First-principles data

Crystal  Theory  Result
Pm3̄m CoGa(110) on a P2₁/c La₂SiO₅(100) substrate  r2SCAN+rVV10  shortest interfacial contact distance 1.96 Å; interfacial dipole shift 2.35 eV
R3̄m MoB₂(011̄2) on an I4₁/amd YVO₄(100) substrate  r2SCAN+rVV10  shortest interfacial contact distance 1.44 Å; interfacial dipole shift -0.35 eV
P6₃/mmc Ti₂AlN(0001) on a Pnma YF₃(010) substrate  r2SCAN+rVV10  shortest interfacial contact distance 2.07 Å; interfacial dipole shift 1.52 eV
R3̄m B₁₃C₂(0001) on a R3̄m Sr₃P₂O₈(0001) substrate  r2SCAN+rVV10  shortest interfacial contact distance 1.58 Å; interfacial dipole shift 5.38 eV
Pnnm CuSe2(010) on C2/m HgCdO2(010)  r2SCAN+rVV10  shortest interfacial contact distance 2.10 Å; interfacial dipole shift 0.38 eV
Fm-3m PaAs(100) on I41/amd BaCu2O2(001)  r2SCAN+rVV10  shortest interfacial contact distance 2.13 Å; interfacial dipole shift 1.63 eV
F-43m AlAs(110) on P41212 SiO2(100)  r2SCAN+rVV10  shortest interfacial contact distance 1.73 Å
P6̄2m Yb₃Si₅(101̄0) on a Pnma MoO₃(100) substrate  r2SCAN+rVV10  shortest interfacial contact distance 1.64 Å; interfacial dipole shift -3.06 eV
Pnma TiSi(001) on F-43m BeTe(110)  r2SCAN+rVV10  shortest interfacial contact distance 2.24 Å; interfacial dipole shift -0.30 eV
I4/mmm In(001) on a F4̄3m YPtSb(100) substrate  r2SCAN+rVV10  shortest interfacial contact distance 2.82 Å; interfacial dipole shift 0.21 eV
Cmcm ScGe(010) on a P6₃/mmc WS₂(0001) substrate  r2SCAN+rVV10  shortest interfacial contact distance 2.75 Å; interfacial dipole shift -1.50 eV
Pnma TiSi(001) on a P6₃/mmc Zr₂N₂S(101̄0) substrate  r2SCAN+rVV10  shortest interfacial contact distance 1.86 Å; interfacial dipole shift -0.31 eV